DFT results

formula; symmetry; method; incompressibility [GPa]
scandium uranium cobalt germanide (ScU3Co6Ge2); P3m1; SevenNet-0 (machine-learned potential); 134